2H-MoSe2 [P63/mmc], C on Mo's site; r²SCAN+rVV10 with HSE06 band edges (remark: such peaks were too low in GaN); emission peak if radiative (electron capture at charge 0): 0.82 eV